| compound | space group | system | functional | remark | result |
|---|---|---|---|---|---|
| indium aluminum nitride InAl2N3 | Cmc21 | (110)-oriented surface, 4.9 Å film | r2SCAN | - | electron affinity (EA) 3.79 eV |
| CsCl-type MgPd | - | - | LDA (VWN) | doubtful | mean carrier speed at the Fermi energy 7.907 10⁵ m/s |
| HfTaC2 | P4/mmm | neutral C vacancy (next to 4 Hf and 2 Ta), 32-atom cell, from the pure elements | SCAN | doubtful: it includes the strain energy of another functional's geometry | formation energy 1.48 eV |
| Ga3PO7 | R3m | - | LDA | - | formation energy per atom -2.37 eV atom⁻¹ |